RPBE-D3//r2SCAN+rVV10 gives Ni(CO)4 adsorbed on α-cristobalite SiO2(101) with 4.9 single silanols per nm² (coverage 0.61 per nm², intact) (remark: the same calculation in r2SCAN+rVV10 missed its lab check) an adsorption energy E_ads (negative = exothermic) of -0.38 eV.